Calculated properties

Crystal	Space group	System	Functional	Average DOS within approximately ±0.4 eV of the Fermi level [states/eV per atom]
LaAuGe	P63mc	Al substituting for Ge, 25% Al	LDA (VWN)	0.567
romarchite (tin monoxide)	-	-	r2SCAN+D3(BJ)	0.036